DFT results

RPBE//r2SCAN+rVV10 predicts that the ligand transfer F* + AlH(CH3)2 → H* + AlF(CH3)2, which hands H to a top Zr atom (originally bonded to 5 F and 3 O) on fluorinated monoclinic ZrO2(-111) surface at a F coverage of 18.0 nm⁻² (periodic surface cell, 1.33 nm² in area) (remark: r2SCAN+rVV10 missed its lab check on barriers; a higher saddle may lie on the way; a lower path may exist; the product has a lower form; the saddle may be that of another motion; the starting site has a lower form; the surface is metastable, as it has a lower form) has an overall barrier (largest rise from any state to a later one, desorption included) of 0.80 eV.
DFT-HSE06 predicts that vanadium on the Ti site in anatase TiO2 (overall spin moment 1 μB when the defect charge is +2, 0 μB when it is +1) (remark: the same atoms are lower as another defect; the host itself traps this carrier about as well) has a transition level above valence band (+2/+1) of 0.69 eV and a transition level below conduction band (+2/+1) of 2.99 eV.